Simulation summary

compound	symmetry	case	method	result
LiYbGaF6	No. 163	-	r²SCAN	mean interband ε2 from 800 to 2500 nm 0.32
C24H24FeN6O2S2	No. 2	-	r2SCAN+rVV10	field gradient Vzz (Fe) 16.0 ×10²¹ V/m²; field gradient's asymmetry (Fe) 0.47; field gradient Vzz (O) -15.5 ×10²¹ V/m²; field gradient's asymmetry (O) 0.92; quadrupole coupling size (O) 9.59 MHz; highest NQR line (O) 2.57 MHz
AgAu6Bi	P4/mmm	-	r²SCAN	plasma frequency 5.70 eV; rms Fermi velocity 8.86 ×10⁵ m/s; resistivity times mean free path 14.1 ×10⁻¹⁶ Ω m²; lowest plasma frequency 5.60 eV; highest plasma frequency 5.75 eV; resistivity times mean free path along best axis 14.0 ×10⁻¹⁶ Ω m²
Rb3LiU3Se8	R-3m	-	r2SCAN+rVV10	volume 32 Å³/atom
K2PbSnO4	Pmn21	-	r²SCAN	electron density of states mass 1.2 m_e; effective density of conduction states at 300 K 3.4e+19 per cm³; distance to the next conduction band 0.00 eV; hole mass 1.0 m_e; hole density of states mass 8.0 m_e; effective density of valence states at 300 K 5.7e+20 per cm³
ordered LaSe0.5S0.5	No. 123	-	r2SCAN+rVV10	reflectance (450 nm) 23 %; reflectance (550 nm) 20 %; reflectance (633 nm) 52 %; reflectance (650 nm) 59 %
ferroelectric RbH2PO4	-	-	r²SCAN	elastic constant (C44) 10.0 GPa; elastic constant (C55) 10.7 GPa; elastic constant (C66) 42.2 GPa
Y2IrZn16	R3m	-	r²SCAN	colour CIELAB (L*) 80; colour CIELAB (a*) 1; colour CIELAB (b*) -1; colour CIELAB (C*) 1
Tl2InAt3	No. 71	-	r2SCAN+rVV10	nearest neighbours (In–At) 3.49 Å; nearest neighbours (Tl–At) 3.52 Å
B2 YAu	No. 221	197Au Mössbauer effect	r²SCAN	quadrupole splitting (Au) 0.00 mm/s
SrCoO3	P63/mmc	-	r2SCAN+U	mean Bader basin volume (Sr) 16.3 Å³; mean Bader basin volume (Co) 6.4 Å³; mean Bader basin volume (O) 12.2 Å³
TlVO3	Pbcm	-	r2SCAN + SOC	valence spin splitting 0.00 meV; valence spin splitting coefficient α 0.00 eV Å; conduction spin splitting 0.00 meV; conduction spin splitting coefficient α 0.00 eV Å